DFT results

When S incorporated on the Si sublattice (S_Si) in 4H-carborundum (polytype: 4H, site: Si (k), charge: -1, electron spin: 1/2, symmetry: ~Cs) is calculated with PBEsol on HSE06 geometries, the spin population summed over all C atoms is 0.60 electrons, the spin population summed over all S atoms is 0.15 electrons and the spin population summed over all Si atoms is 0.25 electrons.